Computed values

amorphous InGaZnO4, Zn atom (bonded to 4 O; 2.70 Å from the defect) at interstitial H (charge -1; as H on metal; nearest metals Zn at 1.6 Å, Ga at 1.9 Å, Zn at 2.7 Å, Zn at 3.0 Å and Zn at 3.6 Å) by r²SCAN (remark: such values missed their lab check; a learned potential made the glass; usually not the lowest form at this charge) -> quadrupole coupling C_Q of ⁶⁷Zn -30.0 MHz, field-gradient asymmetry η 0.83
rutile-phase TiO2 containing 2 Ga in place of Ti and 1 vacant O site per 16 formula units, lowest arrangement found, stress-free, space group Cm by r2SCAN+rVV10 (remark: not checked against measurements) -> share of O in the valence band edge 0.98, share of Ti in the conduction band edge 0.94
hafnon (hafnium silicate), Mo_Hf defect by HSE (remark: less sure for a partly filled d or f shell; the carriers may be the host's own; a charge may not be stable; the host's gap may be too narrow) -> transition level above valence band (-1/-4) 6.70 eV, transition level below conduction band (-1/-4) 0.52 eV
the gas-phase dissociation CoF(NH2)⁻ → Co(NH2) + F⁻ by ωB97M-V//ωB97X-D3(BJ) (remark: not checked against measurements; spin-contaminated) -> dissociation energy at 0 K 3.45 eV
detachment of CF3C(O)CC(CF3)O from the Ir adatom of Ir(CF3C(O)CC(CF3)O)* on Ir(111), with CF3C(O)CC(CF3)O remaining on the surface by harmonic transition-state theory on rev-vdW-DF2 (remark: this method missed its lab check on barriers) -> log10 of the forward rate constant in s⁻¹ (200 °C) 2.5, log10 of the forward rate constant in s⁻¹ (300 °C) 4.5, log10 of the forward rate constant in s⁻¹ (400 °C) 5.8, log10 of the backward rate constant in s⁻¹ (300 °C, per site at unit coverages) 7.5
gaseous AuF by PBE0-D3(BJ) -> Au-F distance (centre to ligand) 1.927 Å, intrinsic atomic orbital charge on the central Au 0.59 e, Bader charge on the central Au 0.56 e
rutile titanium dioxide (P42/mnm), C_i defect by HSE (remark: a lower state may be missing; the host's gap is unsure; this method missed its lab check) -> transition level above valence band (+4/+3) 3.02 eV, transition level below conduction band (+4/+3) 0.39 eV
vacancy on an outer site of N in free-standing monolayer WSi2N4 by HSE (remark: such sites, shapes and spins missed their lab check) -> net spin moment (charge +1) 0.0 μB, net spin moment (charge 0) 1 μB, net spin moment (charge -1) 0.0 μB
amorphous Si3N4 with 4.3 NH2 and 4.3 NH per nm², (1-ethyl-1,4-cyclohexadiene)(ethylbenzene)ruthenium adsorbed on a full inhibitor layer of butanal (bound by butanal → C4H8O*; 0.9 per nm²), 1.16 nm² cell by HSE06-D3(BJ)//r2SCAN+rVV10 (remark: not checked against measurements; one patch of a glass that a learned potential made; the slab has a lower form) -> molecular adsorption energy (negative if bound) -1.18 eV
OH-terminated α-cristobalite SiO2(101) bearing 4.9 single Si–OH groups per square nanometer, C atom (in C6H17HfN2O2; bonded to 2 H, N and C; one of 2 alike) of the adsorbed product of the step O-Hf(NEtMe)3* + H2O2 → O-Hf(NEtMe)2(OOH)* + HNEtMe (earlier: Hf(NEtMe)4 binds at O-H and loses NEtMe as HNEtMe), coverage 0.61 per nm² by r2SCAN ΔSCF on r2SCAN+rVV10 geometries (remark: its lab check passed, but had no case like this; the product may have lower forms) -> core-level C 1s binding energy (from the vacuum level of the adsorbate-free surface, calibrated to one measured line) 290.62 eV
amorphous In-Ga-Zn oxide (In:Ga:Zn = 3:1:1), In atom (bonded to 4 O and 1 H; to 5 O without the defect; 1.97 Å from the defect) at an O vacancy holding one H (charge +1; as H on metal; the missing O was bonded to 2 In and 2 Zn; nearest metals Zn at 1.8 Å, In at 2.2 Å, Zn at 2.6 Å, In at 3.1 Å and Ga at 3.1 Å) by r²SCAN (remark: not checked against measurements; a learned potential made the glass; without the cell's charged background, about 0.2 eV higher per unit of positive charge; with the core hole its sign may differ) -> initial-state In 1s binding-energy shift (relative to its element's mean in the defect-free film) 0.70 eV, initial-state In 1s binding-energy shift (relative to the same atom without the defect) 0.32 eV
Al(CH2CHCH2)(C2H5) adsorbate on the Al/Co-terminated CoAl(110) facet by rev-vdW-DF2 -> net Bader charge on the adsorbate 0.37 e, work function change on adsorption (one adsorbate per 0.91 nm²) -0.76 eV, highest harmonic wavenumber of the adsorbate 3048 cm-1
amorphous HfO2 with 6.7 OH per nm², reaction [C6H5S]* + HfCp(NMe2)3 → NMe2* + [C6H5S]Hf(C5H5)(NMe2)2 (HfCp(NMe2)3 = (cyclopentadienyl)tris(dimethylamido)hafnium) at a full inhibitor layer of benzenethiol (bound by PhSH + OH* → C6H5S* + H2O; 4.2 per nm²), 1.19 nm² cell, gas at 10 Pa by transition-state theory on rev-vdW-DF2//r2SCAN+rVV10 (remark: not checked against measurements; a higher saddle may lie on the way; from a constrained structure, not a true saddle; one patch of a glass that a learned potential made; with estimated vibrations) -> log10 of the rate constant of the reaction from the adsorbed state in s⁻¹ (250 °C) -26.6
amorphous In-Ga-O with In:Ga = 1:1, In atom (bonded to 5 O; to 6 O without the defect; 3.77 Å from the defect) at an O vacancy holding one H (charge -1; as H on metal; the missing O was bonded to 1 In and 2 Ga; nearest metals In at 1.5 Å, Ga at 1.7 Å, Ga at 2.7 Å, Ga at 3.5 Å and In at 3.7 Å) by LAK on r2SCAN geometries (remark: such values missed their lab check, which had only other elements; a learned potential made the glass; metals trap two of the electrons, and in HSE06 such forms are almost never as stable as charge +1; the sign means little, as η is near 1) -> quadrupole coupling C_Q of ¹¹⁵In -230 MHz
lone rhodium atom on a free-standing one-layer 1T-PtSe2 membrane with two Se vacancies, one in each face and as near each other as possible, where it lands by r2SCAN+rVV10 (remark: this method missed its lab check) -> distance from the sheet's mid-plane 1.35 Å
substitutional H on an O site in amorphous gallium zinc oxide (Ga/Zn = 5/1), charge +1, with H bonded to Ga at 1.74 Å, Ga at 1.78 Å, and 2.43 Å from the nearest O by r²SCAN (remark: a learned potential made the glass; this method's wavenumbers just missed their lab check) -> highest harmonic wavenumber of H 1474 cm-1, Bader charge of H -0.49 e
an adatom of Ge on free-standing monolayer 2H-WS2 by r2SCAN+rVV10 -> most stable charge with Fermi level in mid gap 0.00 e
Ru(CH3C(O)CHC(CH2)O)(acac)(CO)2 adsorbed on Ru(0001) precovered with 15.7 Si per nm², 1.59 nm² cell, acac: acetylacetonate by rev-vdW-DF2 (remark: this method missed its lab check on clean surfaces; an adsorbed state may be short-lived; the search may have missed a lower arrangement of the layer) -> formation energy (against Ru(s), CH4(g), H2O(g) and H2(g)) 11.60 eV, change in adsorption energy from the clean surface (positive if weaker) 1.09 eV
ZnO (P63mc), Co on Zn's site at the inversion domain boundary of the type IDB* on (10-10), charge 0 by r²SCAN -> magnetic moment of Co (on the site nearest the fault plane) 2.61 μB, magnetic moment of Co (far from the fault) 2.61 μB
aqueous conversion of [Zn(C3H4N2)(OH)(H2O)3]⁺ (trigonal bipyramidal, singlet, ligand bound by 1 ring N, protonated at ring N) to [Zn(C3H3N2)(H2O)5]⁺ (octahedral, singlet, ligand bound by 1 ring N), balanced by liquid water; ligand, in any protonation state: imidazole by LC-ωPBE-D3(BJ)/SMD//B3LYP-D4 with no outer waters (remark: not checked against measurements) -> standard Gibbs energy change at 25 °C 31.0 kJ/mol
cuprite (copper(I) oxide), H_i defect, in its lowest form at each charge by DD-r2SCAN (remark: the supercell may bias an open shell's anisotropy; not checked against measurements) -> slope of the formation energy with tensile biaxial strain in the (001) plane (charge 0, minimum over orientations) -21 meV/%, slope of the formation energy with tensile biaxial strain in the (001) plane (charge 0, maximum over orientations) 29 meV/%, slope of the formation energy with tensile strain under uniaxial stress along [110] (charge 0, minimum over orientations) -6 meV/%, slope of the formation energy with tensile strain under uniaxial stress along [110] (charge 0, maximum over orientations) 8 meV/%
SiGe (F-43m) with In on 3.12% of the Si sites (7.3×10²⁰ cm⁻³), ordered alloy, periodic array of neutral dopants, at the undoped r2SCAN lattice, no spin-orbit coupling by LAK on r2SCAN geometries (remark: not checked against measurements) -> shift of the valence band edge on doping (aligned at the host's cores) 0.190 eV, spectral weight kept by the valence band edge 86 %, share of the valence band edge on In 6.4 %, shift of the conduction band edge on doping (aligned at the host's cores) 0.051 eV, spectral weight kept by the conduction band edge 98 %, share of the conduction band edge on In 0.9 %
zinc-blende GeSi (F-43m), Au on Si's site, ordered model, charge -1, no free-carrier scattering, 1e20 defects/cm³ by r2SCAN + T-matrix and Boltzmann transport (remark: this method missed its lab check on dopants that give free carriers; rough, as its electronic state depends on the k-points; the real, disordered material conducts heat much less well; sensitive to a small gap between the defect's levels) -> reduction of the lattice thermal conductivity at 300 K 79 %, added thermal resistivity at 300 K 30 m K/kW
gas-phase dissociation nPrCHO → CH2CHO + C2H5, parent molecule: butanal by r2SCAN-D4//ωB97X-D3(BJ) (remark: not checked against measurements) -> bond dissociation energy at 0 K 3.06 eV